Computed values

According to HSE06, Pd5Se (C2/m) has a theoretical band-gap energy of 0.00 eV.